Simulation summary

Within transition-state theory on r2SCAN+rVV10 (no better than guessing on published processes), the initial uptake of tetrakis(dimethylamido)hafnium after the inhibitor bis(dimethylamino)dimethylsilane (100 Pa; a full layer wherever it stays) on bare W(110) versus β-Si₃N₄(0001) with 6.0 OH and 6.0 NH per nm² (precursor gas at 10 Pa) (remark: this method missed its lab check on sticking probabilities; first steps on ideal surfaces, not a film's selectivity; the slab has a lower form; this approach missed its lab check on selectivity; uptake on W(110) may be too high; uptake on hydroxylated Si3N4 is rough) is found to have an orders of magnitude in uptake-rate ratio, W(110) over hydroxylated Si₃N₄, at 150 °C of 8.3, an orders of magnitude in uptake-rate ratio, W(110) over hydroxylated Si₃N₄, at 250 °C of 5.9 and an orders of magnitude in uptake-rate ratio, W(110) over hydroxylated Si₃N₄, at 350 °C of 4.4.